According to LDA, the V6Ga2C(1 0 1) surface (space group I4/mmm, No. 139) (film thickness 8.8 Å) has a work function of 4.6 eV.
At the r2SCAN+rVV10 level, the SrCuCrAs2(1 0 0) surface (space group I-4m2, No. 119) (film thickness 6.0 Å) shows a work function of 3.8 eV.